Calculated properties

Within r²SCAN+SOC, neutral tungsten on the aluminum site (site 1 of 2) in WAlN2 (P3m1) (calculated in a cell of 32 atoms) is found to have a density of states within about 0.4 eV of the Fermi level of 0.219 states/eV per atom.
A (11-20) slab of La2PtAl (R3m) (13.6 Å slab) was studied in r²SCAN+rVV10, where its surface energy equals 1.3 J/m².
A (11-20) slab of RbPtO6I (P312) (7.8 Å slab) was studied in vdW-DF2, where its calculated smallest direct gap equals 0.904 eV.
A (101) slab of Mg2Sc2Ir4B (I4/mmm) (14.0 Å slab) was studied in DFT-PBEsol, where its work function equals 4.0 eV.